Simulation summary

## SrGe2 (space group Pnma)
Boltzmann equation in r2SCAN results
share of the lattice thermal conductivity that is tunnelling between modes at 300 K by the Boltzmann equation in r2SCAN: 12.00 %
ratio of the best direction's lattice thermal conductivity to the worst's at 300 K by the Boltzmann equation in r2SCAN: 1.25
lattice thermal conductivity in r2SCAN at 300 K in the worst direction: 0.99 W/(m K)
mean width of the phonons, as a share of their frequency, at 300 K by the Boltzmann equation in r2SCAN: 2.30 %
mean lattice thermal conductivity at 300 K by the Boltzmann equation in r2SCAN: 1.12 W/(m K)

## Sr2La2O5 (space group No. 64)
Boltzmann equation in r2SCAN results
share of the lattice thermal conductivity that is tunnelling between modes at 300 K by the Boltzmann equation in r2SCAN: 25.06 %
ratio of the best direction's lattice thermal conductivity to the worst's at 300 K by the Boltzmann equation in r2SCAN: 1.22
lattice thermal conductivity in its worst direction at 300 K by the Boltzmann equation in r2SCAN: 1.88 W/(m K)
mean width of the phonons, as a share of their frequency, at 300 K by the Boltzmann equation in r2SCAN: 4.73 %
mean lattice thermal conductivity in r2SCAN at 300 K: 2.15 W/(m K)

## CaCdZn2Se4 (space group I-4)
Boltzmann equation in r2SCAN+rVV10 results
share of the lattice thermal conductivity that is tunnelling between modes at 300 K by the Boltzmann equation in r2SCAN: 7.14 %
ratio of the lattice thermal conductivity in r2SCAN with dispersion forces at 300 K in the best direction to that in the worst: 1.26
lattice thermal conductivity in r2SCAN with dispersion forces at 300 K in the worst direction: 1.64 W/(m K)
mean width of the phonons, as a share of their frequency, in r2SCAN with dispersion forces at 300 K: 2.4 %
mean lattice thermal conductivity at 300 K by the Boltzmann equation in r2SCAN: 1.92 W/(m K)

## barium tetragermanate-type BaSi4O9 (space group No. 150)
Boltzmann equation in r2SCAN results
share of the lattice thermal conductivity that is tunnelling between modes at 300 K by the Boltzmann equation in r2SCAN: 10.42 %
mean width of the phonons, as a share of their frequency, at 300 K by the Boltzmann equation in r2SCAN: 0.80 %

## skutterudite Sn3Ir2S3 (space group R-3)
Boltzmann equation in r2SCAN results
share of the lattice thermal conductivity that is tunnelling between modes at 300 K by the Boltzmann equation in r2SCAN: 1.76 %
ratio of the best direction's lattice thermal conductivity to the worst's at 300 K by the Boltzmann equation in r2SCAN: 1.20
lattice thermal conductivity in its worst direction at 300 K by the Boltzmann equation in r2SCAN: 9.32 W/(m K)
mean width of the phonons, as a share of their frequency, at 300 K by the Boltzmann equation in r2SCAN: 0.64 %
mean lattice thermal conductivity in r2SCAN at 300 K: 9.95 W/(m K)

## Ca3Ta2O8 (space group No. 88)
Boltzmann equation in r2SCAN results
share of the lattice thermal conductivity that is tunnelling between modes at 300 K by the Boltzmann equation in r2SCAN: 35.66 %
mean width of the phonons, as a share of their frequency, in r2SCAN at 300 K: 3.5 %

## MgSbF5 (space group P21/c)
Boltzmann equation in r2SCAN results
share of the lattice thermal conductivity that is tunnelling between modes at 300 K by the Boltzmann equation in r2SCAN: 35.65 %
ratio of the best direction's lattice thermal conductivity to the worst's at 300 K by the Boltzmann equation in r2SCAN: 1.47
lattice thermal conductivity in its worst direction at 300 K by the Boltzmann equation in r2SCAN: 1.52 W/(m K)
mean width of the phonons, as a share of their frequency, at 300 K by the Boltzmann equation in r2SCAN: 4.68 %
mean lattice thermal conductivity in r2SCAN at 300 K: 1.87 W/(m K)

## Cs2SnSe3 (space group No. 12)
Boltzmann equation in r2SCAN results
share of the lattice thermal conductivity that is tunnelling between modes at 300 K by the Boltzmann equation in r2SCAN: 34.05 %
ratio of the best direction's lattice thermal conductivity to the worst's at 300 K by the Boltzmann equation in r2SCAN: 1.67
lattice thermal conductivity in its worst direction at 300 K by the Boltzmann equation in r2SCAN: 0.21 W/(m K)
mean width of the phonons, as a share of their frequency, at 300 K by the Boltzmann equation in r2SCAN: 7.82 %
mean lattice thermal conductivity at 300 K by the Boltzmann equation in r2SCAN: 0.29 W/(m K)